| crystal | system | theory | remark | length of the new C-Hf bond in the product [Å] |
|---|---|---|---|---|
| amorphous HfO₂ film surface carrying 6.7 fluorine atoms per nm² | ligand transfer F* + Al(C2H5)3 → C2H5* + AlF(C2H5)2, which hands C2H5 to a top Hf atom (originally bonded to 5 F and 1 O), simulation cell with a 1.19 nm² cross-section parallel to the surface | r2SCAN+rVV10 | one patch of a glass that a learned potential made; the surface is metastable, as it has a lower form | 2.19 |
| amorphous HfF4 | ligand transfer F* + Si(CH3)4 → CH3* + SiF(CH3)3, which hands CH3 to a top Hf atom (originally bonded to 6 F), 1.39 nm² cell | r2SCAN+rVV10 | one site of one small amorphous model | 2.17 |